Calculated properties

Calculations on MgCdZn2Te4 (I-4) (temperature: 300, bands: hse06, carriers: electrons, doping: 19) with strained cells' levels (r²SCAN, without spin-orbit coupling) yield an electron deformation potential of 5.6 eV.

With r²SCAN+rVV10, we obtain for Sn4Se4Br (I4/m, tetragonal) (element: Sn) a span of ¹¹⁹Sn chemical isomer shifts among the tin sites of 0.00 mm/s and a ΔE_Q(¹¹⁹Sn) of 0.31 mm/s.

Calculations on Y4Mg3Zn (P4/mmm, tetragonal) with r2SCAN (remark: the magnetic order is undecided) yield a magnetic moment per atom of 0.06 μ_B/atom.

With r2SCAN, we obtain for Zn3BeSe4 (P-43m, cubic) a lattice contribution to the thermal conductivity at 300 K, maximized over direction (Boltzmann equation, r2SCAN functional) of 15.96 W m⁻¹ K⁻¹.